Computed values

[r2SCAN+rVV10] α-PbO in P4/nmm: mean linear thermal expansion (100 K) = 12.8 ppm/K, mean linear thermal expansion (200 K) = 15.1 ppm/K, mean linear thermal expansion (300 K) = 15.8 ppm/K, mean linear thermal expansion (400 K) = 16.2 ppm/K, mean linear thermal expansion (500 K) = 16.3 ppm/K, mean linear thermal expansion (700 K) = 16.5 ppm/K
[DFT-r2SCAN] rhombohedral lanthanum gallium oxide: mean linear thermal expansion (100 K) = 4.7 ppm/K, mean linear thermal expansion (200 K) = 7.9 ppm/K, mean linear thermal expansion (300 K) = 9.4 ppm/K, mean linear thermal expansion (400 K) = 10.2 ppm/K, mean linear thermal expansion (500 K) = 10.6 ppm/K, mean linear thermal expansion (700 K) = 11.0 ppm/K; vs measured: LaGaO3 (Pnma): linear thermal expansion coefficient 8.8 10⁻⁶/K (average)
[DFT-r2SCAN] magnesium bismuthate (Bi2MgO6) in P4_2/mnm: mean linear thermal expansion (1000 K) = 8.1 ppm/K, mean linear thermal expansion (1300 K) = 8.2 ppm/K
[DFT-r2SCAN] PdBa in Cmcm: mean linear thermal expansion (100 K) = 15.5 ppm/K, mean linear thermal expansion (200 K) = 16.8 ppm/K, mean linear thermal expansion (300 K) = 17.0 ppm/K, mean linear thermal expansion (400 K) = 17.1 ppm/K, mean linear thermal expansion (500 K) = 17.2 ppm/K
[DFT-r2SCAN] AlCr3B4 in Pmmm: mean linear thermal expansion (100 K) = 1.7 ppm/K, mean linear thermal expansion (200 K) = 4.6 ppm/K, mean linear thermal expansion (300 K) = 6.4 ppm/K, mean linear thermal expansion (400 K) = 7.4 ppm/K, mean linear thermal expansion (500 K) = 8.0 ppm/K, mean linear thermal expansion (700 K) = 8.6 ppm/K
[r2SCAN+rVV10] chalcopyrite silver aluminum ditelluride: mean linear thermal expansion (100 K) = 3.5 ppm/K, mean linear thermal expansion (200 K) = 5.9 ppm/K, mean linear thermal expansion (300 K) = 6.6 ppm/K, mean linear thermal expansion (400 K) = 6.9 ppm/K, mean linear thermal expansion (500 K) = 7.1 ppm/K, mean linear thermal expansion (700 K) = 7.2 ppm/K
[DFT-r2SCAN] GaMnNi2 in I4/mmm: mean linear thermal expansion (100 K) = 7.3 ppm/K, mean linear thermal expansion (200 K) = 11.2 ppm/K, mean linear thermal expansion (300 K) = 12.3 ppm/K, mean linear thermal expansion (400 K) = 12.7 ppm/K, mean linear thermal expansion (500 K) = 12.9 ppm/K, mean linear thermal expansion (700 K) = 13.1 ppm/K
[DFT-r2SCAN] Ca2YW2O12As in I4_1/a: mean linear thermal expansion (100 K) = 6.3 ppm/K, mean linear thermal expansion (200 K) = 9.6 ppm/K, mean linear thermal expansion (300 K) = 11.0 ppm/K, mean linear thermal expansion (400 K) = 11.7 ppm/K, mean linear thermal expansion (500 K) = 12.1 ppm/K, mean linear thermal expansion (700 K) = 12.5 ppm/K